Simulation summary

At the HSE06-D3//r²SCAN+rVV10 level, AlCl3 adsorbed on the amorphous SiO2 surface carrying 4.1 OH per square nanometre (non-dissociative adsorption, θ = 0.69 nm⁻²) (remark: the same calculation in r2SCAN+rVV10 missed its lab check; one small patch, and a learned potential made the glass; counts from the monomer, though the vapour can be largely dimers; the surface is metastable, as it has a lower form) shows an adsorption energy (negative if bound) of -1.88 eV.

According to rev-vdW-DF2//r²SCAN+rVV10, RuCp2 adsorbed on Si(111), with one CH3 on each top Si atom (non-dissociative adsorption, θ = 0.87 nm⁻²) (remark: not checked against measurements) has an adsorption energy (negative if bound) of -0.34 eV.